First-principles data

CsZnBr3 (C2/m) by DFT-LDA (remark: doubtful: it relaxed to a cell whose proportions differ from the given one's by over 8%) => transverse elastic wave velocity in the polycrystal 1.273 km s⁻¹, ΘD (elastic) 134.8 K
Fe3Co2Ni (P4mm) by GGA-PBEsol => transverse elastic wave velocity in the polycrystal 2.435 km s⁻¹, ΘD (elastic) 369.7 K
Lu4S5O3 (Cm) by GGA-PBEsol => transverse elastic wave velocity in the polycrystal 2.045 km s⁻¹, ΘD (elastic) 259.4 K
LuLi3Ag2 (C2/m) by GGA-PBEsol => transverse elastic wave velocity in the polycrystal 1.573 km s⁻¹, ΘD (elastic) 198.6 K
MnFe3Pt4Ni5 (Cm) by PET-OMat-S (machine-learned potential) => transverse elastic wave velocity in the polycrystal 2.394 km s⁻¹, ΘD (elastic) 340.1 K
Co2CuAgAl4 (C222) by MACE-MPA-0 (machine-learned potential) => transverse elastic wave velocity in the polycrystal 3.153 km s⁻¹, ΘD (elastic) 444.7 K
Na3AgAu2C6 (C2/m) by PET-OMat-S (machine-learned potential) => transverse elastic wave velocity in the polycrystal 2.158 km s⁻¹, ΘD (elastic) 268.9 K
La3YCu4S4Te4 (P1) by PET-MAD-S 1.6+D3(BJ) (machine-learned potential) => transverse elastic wave velocity in the polycrystal 2.240 km s⁻¹, ΘD (elastic) 262.8 K
Fe5Pt2Pd2Ni (P4mm) by GGA-PBEsol => transverse elastic wave velocity in the polycrystal 2.875 km s⁻¹, ΘD (elastic) 408.1 K
Li6Be3SiGe2 (Imm2) by SevenNet-l3i5 (machine-learned potential) => transverse elastic wave velocity in the polycrystal 3.346 km s⁻¹, ΘD (elastic) 481.4 K
Cs5KS6 (Amm2) by PET-OMAD-S (machine-learned potential) => transverse elastic wave velocity in the polycrystal 1.412 km s⁻¹, ΘD (elastic) 141.8 K
RuSnPb (Ima2) by SevenNet-l3i5 (machine-learned potential) => transverse elastic wave velocity in the polycrystal 1.388 km s⁻¹, ΘD (elastic) 168.0 K